Simulation summary

monoclinic zirconia [P2<sub>1</sub>/c, No. 14], Hf<sub>Zr</sub>–Ge<sub>Zr</sub> center, in the q = -2 charge state
functional: DFT (r2SCAN)
remark: such values missed their lab check, which had only other elements
ΔE<sub>B</sub>(Zr 3d) w.r.t. perfect bulk (initial-state approx., 1 atom, 3.3 Å from defect center): -0.40 eV
ΔE<sub>B</sub>(Zr 3d) w.r.t. perfect bulk (initial-state approx., 1 atom, 3.7 Å from defect center): -0.43 eV
ΔE<sub>B</sub>(Zr 3d) w.r.t. perfect bulk (initial-state approx., 1 atom, 4.2 Å from defect center): -0.43 eV
ΔE<sub>B</sub>(Zr 3d) w.r.t. perfect bulk (initial-state approx., 1 atom, 4.4 Å from defect center): -0.24 eV

ZrSiO4 [I41/amd], F on O's site next to a vacancy of O, charge +1
functional: DFT (r2SCAN)
remark: such values missed their lab check, which had only other elements
initial-state ΔE<sub>B</sub>(Zr 3d), defective minus perfect crystal, for a single atom 3.1 Å from the defect centre (lower signed value of 2 site types there): 0.16 eV
initial-state Zr 3d core-level binding energy shift relative to the pristine crystal for an atom 3.1 Å from the defect center (higher value of 2 inequivalent site types at that distance): 0.41 eV
initial-state ΔE<sub>B</sub>(Zr 3d), defective minus perfect crystal, for a single atom 3.3 Å from the defect centre (lower signed value of 2 site types there): 0.42 eV
initial-state Zr 3d core-level binding energy shift relative to the pristine crystal for an atom 3.3 Å from the defect center (higher value of 2 inequivalent site types at that distance): 0.49 eV

HfZrO4 [Pc], C on O's site next to La on Zr's site, polar orthorhombic phase, Hf and Zr in alternate (001) planes, charge +1, on the O site with 2 Hf at 2.13 to 2.25 Å and 2 Zr at 2.13 to 2.26 Å
functional: DFT (r2SCAN)
remark: such values missed their lab check, which had only other elements
ΔE<sub>B</sub>(Zr 3d) w.r.t. perfect bulk (initial-state approx., 1 atom, 2.7 Å from defect center): 0.19 eV